Calculated properties

crystal  space group  system  theory  remark  electron effective mass [m0]  measured
matlockite-type SrFCl  P4/nmm  -  AM05  -  0.55  -
zinc-blende BP  F-43m  at 12 GPa  GGA-PBEsol  -  0.30  BP (zincblende, F-43m) at ambient pressure: electron mass 0.67 m_e (300 K)
CsHgF3  Pm-3m  at the lattice parameters of CsCdF3  GGA-PBEsol  -  0.32  -
GaB3P4  P-43m  -  GGA-PBEsol  doubtful: the gap is so narrow that the bands may be inverted  0.22  -
ordered Sc0.5In0.5N  R3m  -  GGA-PBE  -  0.21  -
In2AlP2As  I-4m2  -  vdW-DF-C09  -  0.08  -
ZrPtGe  F-43m  -  mBJ  -  1.19  -
antifluorite lithium selenide  -  -  GGA-PBEsol  -  0.37  -
sphalerite (zinc sulfide)  -  +2.4% (001) biaxial strain, out-of-plane dimension fixed  GGA-PBE  -  0.17  unstrained ZnS (cubic, F-43m): electron mass 0.34 m_e
Sr3PbTe4  Pm-3m  -  GGA-PBEsol  -  0.14  -
Ruddlesden-Popper barium orthostannate  -  +1.6% [001] uniaxial strain  optB88-vdW  -  0.36  -
ScAlN2  R3m  -  GGA-PBEsol  -  1.79  -
wurtzite silicon carbide  -  +2.25% [0001]/[11-20] shear strain  r2SCAN+rVV10  -  0.35  unstrained SiC (phase not stated): electron mass 0.6 m_e
Na2HgI4  P-42m  -  GGA-PBEsol  -  0.41  -
ordered Mg0.5Hg0.5S  P-4m2  +1% isotropic strain within the (001) plane  GGA-PBEsol  -  0.14  -
boron nitride (BN)  F-43m  -2% isotropic strain within the (110) plane  WC  -  0.38  -
Ba4SeO3  Pm-3m  -  GGA-PBE  -  0.48  -
zinc-blende GaP  F-43m  -1% biaxial strain in the (001) plane  DFT-LDA  -  0.31  unstrained GaP (zincblende, F-43m): electron mass 0.35 m_e
B1 lithium chloride  -  +3.6% isotropic strain within the (001) plane  DFT-LDA  -  0.46  -
periclase (magnesium oxide)  -  -  PBE+D3  -  0.35  -
ordered ZnTe0.25Se0.75  P-43m  -  DFT-LDA  -  0.09  -
rocksalt strontium telluride  -  P = 2 GPa  WC  -  0.32  -
ScAuO2  P63/mmc  at the lattice parameters of ScAgO2  AM05  -  0.58  -
lithium arsenide (Li3As)  Fm-3m  -  rSCAN  -  0.39  -